When a (010)-oriented surface of GaAl3As3Sb (Cm) (8.1 Å film) is calculated with PBE+D3(BJ), the E_vac − E_CBM is 4.20 eV. When the (100) surface of tetragonal LaVO4 (I41/amd) (3.8 Å film) is calculated with DFT-PBEsol, the E_vac − E_CBM is 3.45 eV.